DFT results

Formula  Case  Theory  Remark  Reaction barrier referenced to the separately adsorbed reactants [eV]
reaction Ru(EtCp)(dmpd)* + O* → Ru(EtCp)* + CH3C(CH2)CHC(CH3)CH2O* on Ru(0001) precovered with 7.5 O per nm²  1.59 nm² cell, dmpd: 2,4-dimethylpentadienyl  r2SCAN+rVV10//rev-vdW-DF2  the same calculation in rev-vdW-DF2 missed its lab check on clean surfaces' barriers; the barrier may be too low, as DFT didn't follow the whole path; the path may rise further; only an estimate, as no saddle converged  3.25
reaction Rh(cod)(Cp)* + O* → Rh(Cp)* + cyclo[CH(O)CH2CH2CHCHCH2CH2CH]* on Rh(111) precovered with 5.1 O per nm²  1.57 nm² cell, cod: 1,5-cyclooctadiene  optB88-vdW//rev-vdW-DF2  the same calculation in rev-vdW-DF2 missed its lab check on clean surfaces' barriers; the barrier may be too high, as the path starts above the reactants' lowest state; only an estimate, as no saddle converged  2.88
surface reaction HCOOH(ads) + O(ads) → HCOO(ads) + OH(ads) on Mo(110) bearing 6.2 preadsorbed O per nm²  in-plane cell area 1.12 nm²  rev-vdW-DF2  this method missed its lab check on clean surfaces' barriers; the layer rearranges into a higher form than its reference, and a lower one may exist  0.24
HfNBr3* + H* → HfNBr2* + HBr* step on the (100) surface of HfN with mixed Hf/N termination  -  RPBE//rev-vdW-DF2  freeing the products takes more than this barrier; a much lower path may exist; the path's real top is probably higher; only an estimate, as no saddle converged; a reactant or product has no intact minimum  2.81
reaction Ir(MeCp)(cod)* + O* → Ir(cyclo[CH2CH2CHCHCH2CHCHCH])(MeCp)* + OH* on Ir(100)  cod: 1,5-cyclooctadiene  optB88-vdW//rev-vdW-DF2  the same calculation in rev-vdW-DF2 missed its lab check  1.06
MoBr4* + SiCl3* → MoBr3* + SiBrCl3* over the Si-terminated (10-11) surface of the hexagonal polymorph of MoSi2  -  rev-vdW-DF2  this method missed its lab check; the surface itself rearranges  1.81
the reaction Al(CH3)3* + WO2Cl2* → Al(CH3)3Cl* + WO2Cl* on W(110)  -  optB88-vdW//rev-vdW-DF2  the same calculation in rev-vdW-DF2 missed its lab check; a pose with a barely broken bond is lower; close to its periodic image, so may depend on the cell's size; only an estimate, as no saddle converged; further bonds break past the saddle  1.80
reaction Ti(N(CH3)2)2Cl2* + Si* → Ti(N(CH3)2)2Cl* + SiCl* on Si-terminated C54-TiSi2(111) precovered with 8.8 Si per nm²  in-plane cell area 1.82 nm²  r2SCAN+rVV10//rev-vdW-DF2  the same calculation in rev-vdW-DF2 missed its lab check on clean surfaces' barriers; the search may have missed a lower arrangement of the layer; the barrier may be too low, as DFT didn't follow the whole path  0.15
AlCl3* + NiCl2* → AlCl4* + NiCl* on NiAl(100) (Al termination)  -  rev-vdW-DF2  this method missed its lab check; close to its periodic image, so may depend on the cell's size  0.77
reaction Cu(Cp)* + H* → Cu* + CpH* on Al/Cu-terminated η2-CuAl(001) (axes b < c < a)  -  rev-vdW-DF2  this method missed its lab check; the saddle is only one stage's, and another may be higher; DFT didn't follow the whole path  1.24
the reaction NH3* + I* → NH2* + HI* on Al-terminated D023-ZrAl3(110)  -  rev-vdW-DF2  this method missed its lab check  1.92